non-crystalline In–Ga–Zn oxide with [In]:[Ga]:[Zn] = 3:1:2, O atom (bonded to 1 In, 1 Ga and 2 Zn; 3.76 Å from the defect) at interstitial H (charge +1; as a hydroxyl; nearest metals Zn at 2.4 Å, In at 2.5 Å, Zn at 2.7 Å, In at 2.8 Å and Ga at 2.8 Å) by HSE06 on r²SCAN geometries (remark: such values missed their lab check; a learned potential made the glass) → quadrupole coupling C_Q of ¹⁷O -1.77 MHz